Within r²SCAN, tetragonal Be2SnGeAs4 [I-4] (remark: signs depend on the cell's orientation) is found to have an electrons' part of the Pockels coefficient (r63) of -1.59 pm/V, an electrons' part of the Pockels coefficient (r41) of -1.65 pm/V, an electrons' part of the Pockels coefficient (r51) of 0.29 pm/V and an electrons' part of the Pockels coefficient (r13) of 0.28 pm/V.
SrAg2SiS4 [I222] was studied in r²SCAN (remark: signs depend on the cell's orientation), where its electrons' part of the Pockels coefficient (r52) equals -0.35 pm/V, its electrons' part of the Pockels coefficient (r41) equals -0.37 pm/V and its electrons' part of the Pockels coefficient (r63) equals -0.31 pm/V.
Within r²SCAN, half-Heusler TiRhSb (remark: signs depend on the cell's orientation) is found to have an electrons' part of the Pockels coefficient (r41) of -0.18 pm/V.
orthorhombic LiZn(CO3)(OH) [Pmn21] was studied in r²SCAN (remark: signs depend on the cell's orientation), where its electrons' part of the Pockels coefficient (r33) equals -1.38 pm/V, its electrons' part of the Pockels coefficient (r51) equals 0.04 pm/V, its electrons' part of the Pockels coefficient (r42) equals 0.67 pm/V, its electrons' part of the Pockels coefficient (r13) equals 0.05 pm/V and its electrons' part of the Pockels coefficient (r23) equals 0.61 pm/V.
tetragonal zinc nitride fluoride (Zn2NF) [I-42d] was studied in r²SCAN (remark: signs depend on the cell's orientation), where its electrons' part of the Pockels coefficient (r41) equals 0.51 pm/V and its electrons' part of the Pockels coefficient (r63) equals 0.51 pm/V.
Within r²SCAN, triclinic Al11O15N [P1] (remark: signs depend on the cell's orientation) is found to have an electrons' part of the Pockels coefficient (r12) of 0.06 pm/V, an electrons' part of the Pockels coefficient (r33) of 0.08 pm/V, an electrons' part of the Pockels coefficient (r61) of 0.06 pm/V, an electrons' part of the Pockels coefficient (r43) of -0.04 pm/V, an electrons' part of the Pockels coefficient (r22) of 0.02 pm/V and an electrons' part of the Pockels coefficient (r51) of -0.02 pm/V.
cubic ordered Ga0.25Al0.75As [P-43m] was studied in r²SCAN (remark: signs depend on the cell's orientation), where its electrons' part of the Pockels coefficient (r41) equals -2.01 pm/V.
Within r²SCAN, rhombohedral K3MnCrO8 [R3m] (remark: signs depend on the cell's orientation) is found to have an electrons' part of the Pockels coefficient (r33) of -28.6 pm/V, an electrons' part of the Pockels coefficient (r13) of 5.20 pm/V, an electrons' part of the Pockels coefficient (r51) of 4.42 pm/V and an electrons' part of the Pockels coefficient (r22) of 0.47 pm/V.
orthorhombic RuSbAs [Pmn21] was studied in r²SCAN (remark: signs depend on the cell's orientation), where its electrons' part of the Pockels coefficient (r13) equals -1.49 pm/V, its electrons' part of the Pockels coefficient (r33) equals -1.44 pm/V, its electrons' part of the Pockels coefficient (r51) equals -1.07 pm/V, its electrons' part of the Pockels coefficient (r23) equals -0.37 pm/V and its electrons' part of the Pockels coefficient (r42) equals -0.31 pm/V.
AgBi2SbO6 [R3] was studied in r²SCAN (remark: signs depend on the cell's orientation), where its electrons' part of the Pockels coefficient (r13) equals 0.65 pm/V, its electrons' part of the Pockels coefficient (r51) equals 0.70 pm/V, its electrons' part of the Pockels coefficient (r33) equals 0.26 pm/V, its electrons' part of the Pockels coefficient (r22) equals 0.68 pm/V, its electrons' part of the Pockels coefficient (r11) equals -0.09 pm/V and its electrons' part of the Pockels coefficient (r41) equals 0.00 pm/V.
tetragonal zinc orthotitanate was studied in r²SCAN (remark: signs depend on the cell's orientation), where its electrons' part of the Pockels coefficient (r41) equals 0.00 pm/V.
hexagonal molybdenum dinitride (MoN2) [P-6m2] was studied in r²SCAN (remark: signs depend on the cell's orientation), where its electrons' part of the Pockels coefficient (r22) equals 0.60 pm/V.